DFT results

Mg2Cu3Ge (R-3m)
functional: r2SCAN
interband contribution to ε2 at 0.5 eV: 27
interband contribution to ε2 at 0.75 eV: 41
interband contribution to ε2 at 1 eV: 55
interband contribution to ε2 at 1.25 eV: 55
interband contribution to ε2 at 1.5 eV: 35
interband contribution to ε2 at 2 eV: 19

Cs2RbBi2Br9 (P321)
functional: r²SCAN+rVV10 shifted to the HSE06 gap
refractive index perpendicular to the c axis at 589 nm: 2.17
real part of the refractive index for E ∥ c at 589 nm: 2.18

LiCr₂TiSe₆ (#164)
functional: r²SCAN+rVV10
V/N: 20.0 Å³/atom

Pt₅GaSn (#123)
functional: r2SCAN
average Bader volume of Pt: 18.3 Å³
average Bader volume of Ga: 10.1 Å³
average Bader volume of Sn: 16.0 Å³

CrOCl (#59)
functional: r²SCAN+U+rVV10
⟨μ_spin(Cr)⟩ including induced moments: 3 μ_B

Mg₃Rh₃Si₈ (#216)
functional: r2SCAN
incompressibility: 125 GPa

Sr₂ScPt₃Ge₄ (#115)
functional: r2SCAN
calculated electronic band gap: 0.00 eV

Ba₂PtAu₃ (#25)
functional: r2SCAN
nearest-neighbour bond length d(Pt–Au): 2.70 Å
dNN(Au–Au): 2.77 Å
nearest-neighbour bond length d(Ba–Au): 3.38 Å
nearest-neighbour bond length d(Ba–Pt): 3.38 Å

SrRhSbO6 (P312)
functional: r2SCAN
hull distance: 82 meV/atom
atomisation energy per atom: 4.65 eV atom⁻¹
ρ_calc: 5.30 g/cm^3
E_form (SOC): -1.662 eV atom⁻¹

Rb₂NaSc₃F₁₂ (#166)
functional: r²SCAN shifted to the HSE06 gap
long-wavelength refractive index: 1.41
ε∞: 1.98
n(589 nm): 1.41
long-wavelength Δn: 0.039
birefringence at a wavelength of 589 nm: 0.041
Abbe's number: 77

ScPd₄Au₃ (#139)
functional: r2SCAN
average interband ε₂ between 800 and 2500 nm: 48

YNbO4 (C2/m)
functional: r²SCAN shifted to the HSE06 gap
long-wavelength refractive index: 1.96
ε∞: 3.84
n(589 nm): 2.00
long-wavelength Δn: 0.070
birefringence at a wavelength of 589 nm: 0.086
Abbe's number: 31